At the r2SCAN level, ZrSrSe₃ (#62) shows a modulus of elasticity in shear of 28 GPa and a Young's modulus of 70 GPa. According to r2SCAN+U+rVV10, CuAs₂O₆ (#12) has a maximum local moment m_max of 0.78 μ_B, a spontaneous magnetization of 0.00 T and a min(E_non-FM) − EFM of -7 meV per magnetic atom. According to r2SCAN+U, double perovskite CoCa₂TeO₆ has a bulk modulus K of 147 GPa. According to the RPA on formation and cohesion (on r2SCAN's orbitals), Ba₂OI₂ (#72) has a RPA atomization energy per atom of 4.17 eV atom⁻¹ and a RPA formation energy of -2.49 eV atom⁻¹. According to r2SCAN, SrGeB₂O₆ (#148) has a net magnetization of 0.00 μ_B/atom. At the r2SCAN level, CrTlS₂ (#160) (remark: the magnetic order is undecided) shows a net magnetization of 0.75 μ_B/atom. Measurements on CrTlS2 (phase not stated) find a saturation moment per atom of 0.497 μB (powder, 3 K). According to HSE06, Ga₃Sr₃N₅ (#2) has a computed Eg of 2.55 eV. At the r2SCAN level, Tl₃Mn(112) (#136) shows a specific surface energy of 0.49 J m-2. At the r2SCAN level, RuPSe (P21/c) shows a theoretical density of 7.12 g cm⁻³, an E_compound − E_competing phases of 156 meV per atom and a cohesive energy of the solid of 4.61 eV atom⁻¹. When it is measured, the density is 7.14 g/cm³ (arsenopyrite type, 298 K, X-ray density). According to r2SCAN, Ni₂Co₁₃ (#2) has a modulus of elasticity in shear of 87 GPa and a Young's modulus of 228 GPa. According to r2SCAN, from the Fermi surface, Al₄RhLi₃ (#139) has a ⟨ħω_p⟩ of 5.20 eV. According to r2SCAN, AlGd₃O₆ (#36) (remark: the magnetic order is undecided) has a net magnetization of 0.00 μ_B/atom. According to r2SCAN, Al₆Ni₄Nd (#187) has a theoretical density of 5.53 g cm⁻³, an E_compound − E_competing phases of 52 meV per atom and an electronic density of states at the Fermi level N(EF) of 0.49 per eV per atom. According to r2SCAN, SnSrLi₂Se₄ (#121) has a bulk modulus K of 35 GPa. At the r2SCAN level, NaSbF6 (Fm-3m) shows a heat of formation of -2.72 eV atom⁻¹. In the lab, it shows a formation enthalpy of -2060 kJ/mol (298 K). At the the RPA on formation and cohesion (on r2SCAN's orbitals) level, C15 V₂Ta (#227) shows a RPA formation energy of -0.102 eV atom⁻¹.